Relaxed structures from a DFT study of these cases:
- interstitial N in TiSi (Pnma)
- interstitial N next to a vacancy of Ti in TiSi (Pnma)
- off-center N on Si's site in TiSi (Pnma)

They can include metastable forms and reference structures, such as a clean host or a free molecule. Learned potentials proposed many of the starting structures, and made any amorphous part.

A periodic cell (NSi96Ti96), relaxed in r2SCAN:
193
Lattice="0 -10.8938 9.9812 0 10.8938 9.9812 -13.0156 0 -9.9812" pbc="T T T"
Si -12.736 -2.727 -6.763
Ti -10.93 -0.913 -6.832
Si -12.744 0.908 -6.765
Si -9.512 0.908 -5.662
Ti -11.869 -2.732 -4.353
Ti -11.869 4.548 -4.353
Si -10.052 -0.921 -4.253
Ti -11.872 0.908 -4.347
Si -10.052 2.737 -4.253
Si -6.8 -0.91 -3.216
Ti -8.615 -2.736 -3.13
Ti -8.623 0.908 -3.123
Ti -10.9 -4.553 -1.852
Ti -4.405 -0.909 -1.856
Ti -10.9 6.369 -1.852
Si -12.745 -6.351 -1.776
Si -12.716 -2.737 -1.776
Si -6.226 -2.73 -1.769
Ti -10.901 -0.914 -1.846
Si -12.714 0.908 -1.776
Si -6.231 0.908 -1.76
Ti -10.901 2.73 -1.846
Si -12.716 4.552 -1.776
Si -12.745 8.167 -1.776
Si -9.459 -6.378 -0.716
Si -9.472 -2.737 -0.715
Si -9.477 0.908 -0.714
Si -2.976 0.908 -0.723
Si -9.472 4.553 -0.715
Ti -7.649 -4.556 -0.634
Ti -7.657 -0.913 -0.64
Ti -7.657 2.729 -0.64
Ti -11.93 -9.986 0.636
Ti -11.879 -6.352 0.636
Ti -11.861 -2.735 0.643
Ti -5.365 -2.734 0.643
Ti -11.864 0.908 0.642
Ti -5.364 0.908 0.642
Ti -5.365 4.549 0.643
Ti -11.861 4.55 0.643
Ti -11.879 8.167 0.636
Si -10.094 -8.173 0.715
Si -10.034 -4.559 0.729
Si -10.043 -0.915 0.726
Si -3.545 -0.912 0.72
Si -10.043 2.73 0.726
Si -3.545 2.727 0.72
Si -10.034 6.375 0.729
Si -6.792 -4.558 1.777
Si -6.795 -0.913 1.769
Si -0.301 -0.915 1.777
Si -6.795 2.729 1.769
Si -6.792 6.374 1.777
Ti -8.601 -6.404 1.859
Ti -8.613 -2.734 1.858
Ti -2.114 -2.729 1.853
Ti -8.615 0.908 1.854
Ti -2.116 0.908 1.851
Ti -8.613 4.55 1.858
Ti -8.601 8.22 1.859
Ti -10.93 -8.165 3.149
Ti -10.907 -4.543 3.136
Ti -4.397 -4.535 3.135
Ti -10.904 -0.91 3.136
Ti -4.401 -0.908 3.134
Ti -10.904 2.726 3.136
Ti -4.401 2.724 3.134
Ti -10.907 6.359 3.136
Ti -4.397 6.351 3.135
Si -12.736 -6.351 3.218
Si -6.214 -6.345 3.237
Si -12.725 -2.727 3.219
Si -6.224 -2.727 3.216
Si -12.725 0.908 3.215
Si -6.227 0.908 3.204
Si -12.725 4.542 3.219
Si -6.224 4.542 3.216
Si -6.214 8.161 3.237
Ti -7.661 -8.186 4.336
Si -9.474 -6.355 4.268
Si -2.972 -6.352 4.268
Si -9.476 -2.725 4.268
Si -2.969 -2.722 4.268
Ti -7.657 -0.906 4.343
Si -9.476 0.908 4.265
Si -2.965 0.908 4.261
Ti -7.657 2.722 4.343
Si -9.476 4.54 4.268
Si -2.969 4.538 4.268
Si -9.474 8.171 4.268
Ti -7.661 10.002 4.336
Ti -7.653 -4.535 4.36
Ti -1.148 -4.54 4.35
Ti -1.146 -0.91 4.355
Ti -1.146 2.726 4.355
Ti -7.653 6.351 4.36
Ti -5.361 -6.35 5.643
Ti -11.871 -2.72 5.631
Ti -5.36 -2.724 5.632
Ti -11.876 0.908 5.628
Ti -5.361 0.908 5.601
Ti -11.871 4.535 5.631
Ti -5.36 4.54 5.632
Ti -5.361 8.166 5.643
Ti -5.336 -9.986 5.691
Si -3.537 -8.165 5.709
Si -10.046 -4.535 5.713
Si -3.54 -4.535 5.715
Si -10.048 -0.903 5.708
Si -3.536 -0.905 5.712
Si -10.048 2.719 5.708
Si -3.536 2.721 5.712
Si -10.046 6.351 5.713
Si -3.54 6.351 5.715
Si -6.791 -0.916 6.741
Si -6.791 2.732 6.741
Si -6.8 -8.168 6.765
Ti -2.114 -6.349 6.845
Si -6.793 -4.526 6.776
Si -0.285 -4.542 6.76
Ti -8.62 -2.714 6.846
Ti -2.099 -2.724 6.841
Si -0.272 -0.915 6.766
Ti -2.08 0.908 6.824
Si -0.272 2.73 6.766
Ti -8.62 4.53 6.846
Ti -2.099 4.54 6.841
Si -6.793 6.342 6.776
Si -0.285 6.357 6.76
Ti -2.114 8.165 6.845
Ti -8.615 -6.342 6.851
Ti -8.608 0.908 6.862
Ti -4.405 -8.169 8.125
Ti -4.406 -4.527 8.13
Ti -10.937 -0.936 8.103
Ti -4.375 -0.905 8.137
Si -6.151 0.908 8.089
Ti -4.375 2.72 8.137
Ti -10.937 2.752 8.103
Ti -4.406 6.343 8.13
Si -6.226 -6.348 8.213
Si -6.235 -2.692 8.229
Si -12.748 0.908 8.196
Si -6.235 4.508 8.229
Si -9.633 0.908 9.209
Si -2.89 0.908 9.232
Ti -1.152 -8.169 9.339
Si -2.976 -6.35 9.258
Ti -7.649 -4.522 9.347
Ti -1.143 -4.541 9.343
Si -9.459 -2.7 9.265
Si -2.952 -2.732 9.251
Ti -1.109 -0.924 9.337
Ti -1.109 2.74 9.337
Si -2.952 4.547 9.251
Ti -1.143 6.356 9.343
Si -2.976 8.165 9.258
Ti -1.152 9.984 9.339
Ti -7.656 -0.765 9.383
Ti -7.656 2.581 9.383
Ti -5.214 0.908 10.55
Ti -5.352 -2.683 10.637
Ti -5.352 4.498 10.637
Si -3.545 -4.532 10.703
Si -10.094 -0.906 10.696
Si -3.469 -0.925 10.687
Si -3.469 2.741 10.687
Si -3.545 6.348 10.703
N -7.142 0.908 10.766
Si -0.301 -8.163 11.759
Ti -2.114 -6.349 11.835
Si -0.284 -4.54 11.756
Ti -2.097 -2.735 11.841
Si -6.761 -0.868 11.819
Si -0.272 -0.913 11.755
Ti -2.088 0.908 11.836
Si -6.761 2.684 11.819
Si -0.272 2.729 11.755
Ti -2.097 4.551 11.841
Si -0.284 6.356 11.756
Ti -8.763 0.908 11.858
Ti -4.392 -0.898 13.09
Ti -4.392 2.713 13.09
Si -6.163 0.908 13.339
Si -2.972 -2.727 14.249
Ti -1.148 -4.538 14.331
Ti -1.146 -0.911 14.323
Si -2.963 0.908 14.253
Ti -1.146 2.726 14.323
Si -3.537 -0.914 15.69
Si -0.301 -0.91 16.736
Si -0.301 2.725 16.736
Ti -2.116 0.908 16.826

A periodic cell (NSi96Ti95), relaxed in r2SCAN:
192
Lattice="0 -10.8938 9.9812 0 10.8938 9.9812 -13.0156 0 -9.9812" pbc="T T T"
Ti -10.918 -0.747 -6.863
Si -12.706 -2.69 -6.767
Si -12.878 0.908 -6.711
Si -9.372 0.908 -5.657
Ti -11.867 0.908 -4.353
Ti -11.868 -2.708 -4.342
Ti -11.868 4.524 -4.342
Si -10.041 -0.891 -4.248
Si -10.041 2.707 -4.248
Si -6.788 -0.902 -3.205
Ti -8.616 -2.716 -3.139
Ti -8.623 0.908 -3.086
Ti -10.902 -4.54 -1.859
Ti -4.398 -0.912 -1.856
Ti -10.902 6.356 -1.859
Si -12.718 -6.357 -1.76
Si -12.73 -2.726 -1.769
Si -6.223 -2.726 -1.771
Ti -10.913 -0.905 -1.841
Si -12.734 0.908 -1.764
Si -6.215 0.908 -1.761
Ti -10.913 2.721 -1.841
Si -12.73 4.542 -1.769
Si -12.718 8.173 -1.76
Si -9.484 -6.378 -0.706
Si -9.477 -2.729 -0.72
Si -9.482 0.908 -0.699
Si -2.977 0.908 -0.72
Si -9.477 4.544 -0.72
Ti -7.658 -4.549 -0.645
Ti -7.655 -0.909 -0.637
Ti -7.655 2.725 -0.637
Ti -11.944 -9.986 0.637
Ti -11.803 -6.463 0.649
Ti -11.865 -2.737 0.64
Ti -5.364 -2.727 0.64
Ti -11.868 0.908 0.647
Ti -5.365 0.908 0.645
Ti -5.364 4.543 0.64
Ti -11.865 4.552 0.64
Ti -11.803 8.278 0.649
Si -10.051 -4.563 0.716
Si -10.048 -0.916 0.731
Si -3.55 -0.914 0.719
Si -10.048 2.731 0.731
Si -3.55 2.73 0.719
Si -10.051 6.378 0.716
Si -9.822 -8.386 0.808
N -10.229 -9.986 1.739
Ti -8.615 -6.366 1.841
Si -6.791 -4.549 1.766
Si -6.797 -0.913 1.775
Si -0.309 -0.889 1.775
Si -6.797 2.729 1.775
Si -6.791 6.365 1.766
Ti -8.615 8.181 1.841
Ti -8.618 -2.74 1.852
Ti -2.107 -2.722 1.858
Ti -8.616 0.908 1.854
Ti -2.161 0.908 1.859
Ti -8.618 4.556 1.852
Ti -10.918 -8.331 3.118
Ti -10.901 -4.556 3.136
Ti -4.402 -4.547 3.134
Ti -10.911 -0.916 3.139
Ti -4.405 -0.912 3.137
Ti -10.911 2.732 3.139
Ti -4.405 2.728 3.137
Ti -10.901 6.371 3.136
Ti -4.402 6.363 3.134
Si -12.706 -6.388 3.214
Si -6.222 -6.38 3.18
Si -12.726 -2.741 3.211
Si -6.229 -2.734 3.215
Si -12.73 0.908 3.215
Si -6.227 0.908 3.216
Si -12.726 4.557 3.211
Si -6.229 4.55 3.215
Si -6.222 8.195 3.18
Si -9.497 -6.395 4.247
Si -9.497 8.211 4.247
Si -2.961 -6.355 4.263
Ti -7.658 -4.567 4.34
Ti -1.137 -4.527 4.345
Si -9.475 -2.733 4.27
Si -2.981 -2.734 4.269
Ti -7.658 -0.911 4.346
Si -9.487 0.908 4.253
Si -2.984 0.908 4.279
Ti -7.658 2.727 4.346
Si -9.475 4.548 4.27
Si -2.981 4.549 4.269
Ti -7.658 6.382 4.34
Ti -7.633 -8.152 4.381
Ti -1.175 -0.937 4.37
Ti -1.175 2.752 4.37
Ti -7.633 9.968 4.381
Ti -5.352 -9.986 5.631
Ti -5.368 -6.365 5.616
Ti -11.865 -2.737 5.63
Ti -5.362 -2.738 5.623
Ti -11.874 0.908 5.624
Ti -5.361 0.908 5.625
Ti -11.865 4.552 5.63
Ti -5.362 4.554 5.623
Ti -5.368 8.18 5.616
Si -3.533 -8.17 5.71
Si -10.042 -4.557 5.705
Si -3.54 -4.548 5.712
Si -10.052 -0.912 5.721
Si -3.55 -0.914 5.716
Si -10.052 2.728 5.721
Si -3.55 2.729 5.716
Si -10.042 6.372 5.705
Si -3.54 6.364 5.712
Si -6.788 -8.176 6.776
Ti -8.616 -6.362 6.842
Ti -2.104 -6.353 6.848
Si -6.794 -4.547 6.756
Si -0.281 -4.539 6.767
Ti -8.614 -2.73 6.846
Ti -2.11 -2.727 6.847
Si -6.778 -0.918 6.754
Si -0.289 -0.905 6.771
Ti -8.571 0.908 6.751
Si -6.778 2.734 6.754
Si -0.289 2.721 6.771
Ti -8.614 4.545 6.846
Ti -2.11 4.542 6.847
Si -6.794 6.362 6.756
Si -0.281 6.354 6.767
Ti -2.104 8.169 6.848
Ti -2.116 0.908 6.85
Ti -4.398 -8.166 8.125
Ti -4.397 -4.543 8.125
Ti -4.396 -0.909 8.129
Ti -4.396 2.725 8.129
Ti -4.397 6.359 8.125
Si -6.223 -6.353 8.21
Si -6.212 -2.733 8.2
Ti -10.909 -0.883 8.169
Si -12.755 0.908 8.182
Si -6.213 0.908 8.205
Ti -10.909 2.699 8.169
Si -6.212 4.549 8.2
Si -9.366 0.908 9.071
Ti -1.161 -8.167 9.334
Si -2.97 -6.351 9.261
Ti -7.658 -4.529 9.336
Ti -1.147 -4.543 9.342
Si -9.484 -2.7 9.275
Si -2.969 -2.725 9.262
Ti -7.632 -0.927 9.312
Ti -1.147 -0.91 9.344
Si -2.968 0.908 9.266
Ti -7.632 2.743 9.312
Ti -1.147 2.726 9.344
Si -2.969 4.541 9.262
Ti -1.147 6.359 9.342
Si -2.97 8.167 9.261
Ti -1.161 9.983 9.334
Ti -5.366 -2.706 10.624
Ti -5.354 0.908 10.626
Ti -5.366 4.521 10.624
Si -3.544 -4.535 10.704
Si -3.538 -0.909 10.71
Si -3.538 2.725 10.71
Si -3.544 6.351 10.704
Si -9.822 -0.693 10.789
Si -0.255 -4.575 11.741
Si -0.255 6.39 11.741
Si -0.309 -8.189 11.757
Ti -2.107 -6.356 11.84
Ti -2.095 -2.736 11.832
Si -0.28 -0.915 11.755
Si -6.902 -0.843 11.762
Ti -2.105 0.908 11.836
Si -6.902 2.659 11.762
Si -0.28 2.731 11.755
Ti -2.095 4.551 11.832
Ti -4.388 -0.897 13.117
Ti -4.388 2.713 13.117
Si -6.254 0.908 13.204
Si -2.961 -2.723 14.244
Si -2.952 0.908 14.25
Ti -1.137 -4.551 14.326
Ti -1.136 -0.914 14.33
Ti -1.136 2.73 14.33
Si -3.533 -0.908 15.691
Si -0.28 -0.918 16.741
Si -0.28 2.734 16.741
Ti -2.103 0.908 16.827

A periodic cell (NSi95Ti96), relaxed in r2SCAN:
192
Lattice="0 -10.8938 9.9812 0 10.8938 9.9812 -13.0156 0 -9.9812" pbc="T T T"
Si -12.666 -2.679 -6.755
Ti -10.716 -0.652 -6.791
Si -12.725 0.908 -6.725
Ti -11.863 -2.703 -4.325
Si -10.064 -0.824 -4.252
Ti -11.935 0.908 -4.293
Si -10.064 2.64 -4.252
Ti -11.863 4.519 -4.325
Si -6.835 -0.898 -3.267
Ti -8.638 -2.712 -3.132
Ti -8.648 0.908 -3.056
Ti -10.907 -4.534 -1.856
Ti -4.409 -0.9 -1.865
Ti -10.907 6.35 -1.856
Si -12.73 -6.354 -1.772
Si -12.739 -2.73 -1.759
Si -6.233 -2.705 -1.785
Ti -10.932 -0.911 -1.823
Si -12.753 0.908 -1.75
Si -6.236 0.908 -1.793
Ti -10.932 2.726 -1.823
Si -12.739 4.546 -1.759
Si -12.73 8.169 -1.772
Si -9.472 -6.353 -0.73
Si -9.483 -2.724 -0.714
Si -9.505 0.908 -0.688
Si -2.968 0.908 -0.725
Si -9.483 4.54 -0.714
Ti -7.652 -4.533 -0.643
Ti -7.667 -0.898 -0.65
Ti -7.667 2.714 -0.65
Ti -11.865 -9.986 0.623
Ti -11.86 -6.366 0.64
Ti -5.368 -2.724 0.638
Ti -5.368 0.908 0.631
Ti -5.368 4.54 0.638
Ti -11.86 8.182 0.64
Si -10.037 -8.182 0.698
Si -10.045 -4.549 0.727
Ti -11.874 -2.736 0.651
Si -10.056 -0.915 0.738
Si -3.541 -0.904 0.724
Ti -11.88 0.908 0.659
Si -10.056 2.73 0.738
Si -3.541 2.719 0.724
Ti -11.874 4.552 0.651
Si -10.045 6.365 0.727
Ti -8.615 -6.377 1.846
Si -6.798 -4.554 1.78
Si -6.799 -0.91 1.767
Si -0.251 -0.895 1.787
Si -6.799 2.726 1.767
Si -6.798 6.37 1.78
Ti -8.615 8.193 1.846
Ti -8.617 -2.733 1.856
Ti -2.094 -2.708 1.861
Ti -8.62 0.908 1.859
Ti -2.095 0.908 1.854
Ti -8.617 4.548 1.856
Ti -10.892 -4.562 3.14
Ti -4.414 -4.552 3.137
Ti -10.912 -0.912 3.143
Ti -4.402 -0.909 3.133
Ti -10.912 2.728 3.143
Ti -4.402 2.725 3.133
Ti -10.892 6.377 3.14
Ti -4.414 6.368 3.137
Ti -10.716 -8.426 3.19
Si -12.666 -6.399 3.226
Si -6.27 -6.401 3.237
Si -12.726 -2.738 3.223
Si -6.232 -2.734 3.216
Si -12.734 0.908 3.221
Si -6.226 0.908 3.208
Si -6.232 4.55 3.216
Si -12.726 4.554 3.223
Si -6.27 8.217 3.237
N -9.247 -9.986 3.498
Ti -7.849 -8.414 4.262
Si -9.494 -6.418 4.286
Si -2.956 -6.346 4.272
Ti -7.674 -4.568 4.347
Si -9.478 -2.734 4.269
Si -2.973 -2.726 4.264
Ti -7.657 -0.91 4.343
Si -9.48 0.908 4.264
Si -2.969 0.908 4.265
Ti -7.657 2.726 4.343
Si -9.478 4.55 4.269
Si -2.973 4.542 4.264
Ti -7.674 6.384 4.347
Si -9.494 8.234 4.286
Ti -7.849 10.23 4.262
Ti -1.137 -4.519 4.352
Ti -1.146 -0.914 4.364
Ti -1.146 2.729 4.364
Ti -5.387 -9.986 5.604
Ti -5.361 -6.366 5.629
Ti -11.868 -2.73 5.636
Ti -5.363 -2.735 5.625
Ti -11.87 0.908 5.63
Ti -5.363 0.908 5.618
Ti -11.868 4.546 5.636
Ti -5.363 4.55 5.625
Ti -5.361 8.182 5.629
Si -3.545 -8.174 5.704
Si -10.049 -4.553 5.707
Si -3.543 -4.544 5.712
Si -10.046 -0.912 5.707
Si -3.544 -0.911 5.71
Si -10.046 2.727 5.707
Si -3.544 2.726 5.71
Si -10.049 6.369 5.707
Si -3.543 6.359 5.712
Si -6.835 -8.18 6.714
Ti -8.638 -6.367 6.849
Ti -2.11 -6.357 6.846
Si -6.801 -4.553 6.756
Si -0.287 -4.536 6.767
Ti -8.614 -2.73 6.838
Ti -2.117 -2.73 6.847
Si -6.786 -0.915 6.75
Si -0.307 -0.913 6.785
Ti -8.6 0.908 6.814
Si -6.786 2.731 6.75
Si -0.307 2.729 6.785
Ti -8.614 4.546 6.838
Ti -2.117 4.546 6.847
Si -6.801 6.369 6.756
Si -0.287 6.351 6.767
Ti -2.11 8.172 6.846
Ti -2.122 0.908 6.853
Ti -4.409 -8.178 8.116
Ti -4.403 -4.557 8.124
Ti -10.91 -0.914 8.115
Ti -4.397 -0.913 8.123
Ti -10.91 2.73 8.115
Ti -4.397 2.728 8.123
Ti -4.403 6.373 8.124
Si -6.233 -6.373 8.196
Si -6.217 -2.736 8.198
Si -12.728 0.908 8.201
Si -6.217 0.908 8.185
Si -6.217 4.552 8.198
Si -9.472 0.908 9.194
Si -2.967 -6.366 9.26
Ti -7.652 -4.545 9.338
Si -9.472 -2.725 9.251
Si -2.97 -2.738 9.259
Ti -7.644 -0.915 9.304
Si -2.964 0.908 9.259
Ti -7.644 2.731 9.304
Si -2.97 4.554 9.259
Si -2.967 8.181 9.26
Ti -1.137 -8.176 9.351
Ti -1.141 -4.551 9.355
Ti -1.153 -0.919 9.356
Ti -1.153 2.734 9.356
Ti -1.141 6.367 9.355
Ti -1.137 9.992 9.351
Ti -5.358 -2.736 10.621
Ti -5.332 0.908 10.581
Ti -5.358 4.551 10.621
Si -3.537 -4.552 10.709
Si -10.037 -0.896 10.679
Si -3.532 -0.918 10.698
Si -3.532 2.733 10.698
Si -3.537 6.368 10.709
Si -6.764 -0.906 11.72
Ti -8.535 0.908 11.715
Si -6.764 2.722 11.72
Si -0.251 -8.183 11.769
Ti -2.094 -6.37 11.842
Si -0.273 -4.562 11.773
Ti -2.104 -2.735 11.837
Si -0.287 -0.916 11.765
Ti -2.108 0.908 11.832
Si -0.287 2.732 11.765
Ti -2.104 4.551 11.837
Si -0.273 6.378 11.773
Ti -4.378 -0.929 13.106
Si -6.138 0.908 13.144
Ti -4.378 2.744 13.106
Si -2.961 0.908 14.245
Ti -1.137 -4.559 14.334
Si -2.956 -2.732 14.253
Ti -1.145 -0.912 14.334
Ti -1.145 2.728 14.334
Si -3.545 -0.904 15.685
Si -0.286 -0.909 16.745
Si -0.286 2.725 16.745
Ti -2.11 0.908 16.824
